First-principles data

HSE06 ΔSCF on r2SCAN+rVV10 geometries gives an S atom (in SH; bonded to H, and to Sn of the surface; accepting 2 H bonds from O, donating an H bond to O) of the adsorbed product of the step OH* + H2S → SH* + H2O on hydroxylated rutile SnO2(110), with 4.7 terminal OH and 4.7 bridging OH per nm² (coverage 0.78 per nm²) (remark: its lab check passed, but had no case like this; the product may have lower forms) a core-level S 2p3/2 binding energy (from the vacuum level of the adsorbate-free surface, calibrated to one measured line) of 167.43 eV.